DFT results

| crystal | symmetry | theory | enthalpy of formation [eV atom⁻¹] |
|---|---|---|---|
| K3Cd2F7 | Cmc21 | r2SCAN+rVV10 | -2.76 |
| Y2B2Br | P-6m2 | r²SCAN | -0.93 |